DFT results

When HCOOH* + O* → HCOO* + OH* over Ru(10-15) at an O precoverage of 8.9 per nm² (periodic surface cell of 1.35 square nanometres) is calculated with RPBE//rev-vdW-DF2 (remark: the layer rearranges into a higher form than its reference, and a lower one may exist; the search may have missed a lower arrangement of the layer; a lower minimum lies just before the saddle), the reaction barrier referenced to the separately adsorbed reactants is 0.03 eV.
We ran RPBE//rev-vdW-DF2 on the surface reaction ZrF4* + AlI2* → AlFI2* + ZrF3* on an Al-terminated (110) slab of D0_23 ZrAl3 and found that its reaction barrier referenced to the separately adsorbed reactants is 0.63 eV.
When BH3* + I* → BH2* + HI* over Mo(110) at an I precoverage of 6.2 per nm² (periodic surface cell of 1.12 square nanometres) is calculated with optB88-vdW//rev-vdW-DF2 (remark: the same calculation in rev-vdW-DF2 missed its lab check on clean surfaces' barriers; the barrier may be too high, as the path starts above the reactants' lowest state), the reaction barrier referenced to the separately adsorbed reactants is 2.13 eV and the ETS − E(separately adsorbed products) is 0.35 eV.
We ran r²SCAN+rVV10//rev-vdW-DF2 on the reaction cyclo[C(CH2O)CHCHCHCH]* + O* → cyclo[C(CHO)CHCHCHCH]* + OH* on Ir(100) (remark: the same calculation in rev-vdW-DF2 missed its lab check) and found that its reaction barrier referenced to the separately adsorbed reactants is 1.40 eV.
We ran optB88-vdW//rev-vdW-DF2 on the reaction BF* + H* → HF* + B* on Rh(100) (remark: the same calculation in rev-vdW-DF2 missed its lab check) and found that its reaction barrier referenced to the separately adsorbed reactants is 2.07 eV.